Computed values

At the r²SCAN molecular dynamics level, the recoil ejection of Al from the surface of AlN(10-10) terminated by one OH per surface Al atom and one H per surface N atom (T = 0 K, cell area A = 0.93 nm², outward recoil ⊥ surface, Al bound to 4 substrate N atoms, height −3.09 Å relative to the topmost atom) (remark: not checked against measurements) shows an outward kinetic energy left to the Al once it has escaped (estimated after a recoil of 24.74 eV) of 0.09 eV.